Computed values

| Compound | Symmetry | Case | Theory | Unit cell dimension a [angstrom] | c-axis lattice parameter [angstrom] | Crystallographic density D_x [g/cm3] | Average nearest-neighbor distance [angstrom] | Shortest O–X distance (X in the first shell) [angstrom] | d_max from O to its first coordination shell [angstrom] |
|---|---|---|---|---|---|---|---|---|---|
| CsYTi₂O₆ | No. 123 | at 2.5 GPa | DFT (PBE) | 3.971 | 7.777 | 5.599 | 2.109 | 1.902 | 2.004 |